Simulation summary

Crystal	Symmetry	Theory	Result
Sc4Mg3In	R-3m	r2SCAN	bulk modulus K 58 GPa
AgTeO4	Pca21	r2SCAN	electron effective mass 2.40 m0
BaNi8As4	I4/m	r2SCAN	absorption cross section per unit volume of a small sphere in water from 400 to 700 nm 23 μm²/μm³; absorption cross section per unit volume of a small sphere in water from 700 to 1350 nm 5.9 μm²/μm³
Zr3Ti2Zn3	Immm	r2SCAN	L* (CIELAB colour) 78; color coordinate a* 0.00; CIE b* -1; C* (CIELAB color) 1